First-principles data

a free-standing (001) film of 6 cation layers cut from tetragonal (P42/nmc) ZrO2, indexed on a 3.6 × 3.6 × 5.2 Å cell, with 1 HCl taken up on each face per 26 Å² cell / r2SCAN+rVV10 (remark: not checked against measurements; the film left that phase as it relaxed, and what it became depends on the search) / d_1,2 (cation layers numbered from the surface, mean of both surfaces): 2.688 Å / d_2,3 (cation layers numbered from the surface, mean of both surfaces): 2.683 Å / d_3,4 (cation layers numbered from the surface, mean of both surfaces): 2.685 Å
Pbcn HfO$_{2}$ (001) slab in vacuum (6 cation layers), indexed on a 4.9 × 5.7 × 5.2 Å cell, with 1 H2O taken up on each face per 28 Å² cell / r2SCAN+rVV10 (remark: not checked against measurements) / d_1,2 (cation layers numbered from the surface, mean of both surfaces): 2.618 Å / d_2,3 (cation layers numbered from the surface, mean of both surfaces): 2.606 Å / d_3,4 (cation layers numbered from the surface, mean of both surfaces): 2.600 Å
isolated slab with 5 metal-atom layers built from bulk antipolar Pbca Hf$_{0.5}$Zr$_{0.5}$O$_{2}$ in the (100) orientation, indexed on a 10.0 × 5.2 × 5.1 Å cell, Hf and Zr in alternate planes, bare / r2SCAN+rVV10 (remark: not checked against measurements) / cation sublattice layer spacing L1–L2 (L1 at the face with the higher vacuum level E$_{vac}$): 2.685 Å / cation sublattice layer spacing L2–L3 (L1 at the face with the higher vacuum level E$_{vac}$): 2.290 Å / cation sublattice layer spacing L3–L4 (L1 at the face with the higher vacuum level E$_{vac}$): 2.703 Å / cation sublattice layer spacing L4–L5 (L1 at the face with the higher vacuum level E$_{vac}$): 2.262 Å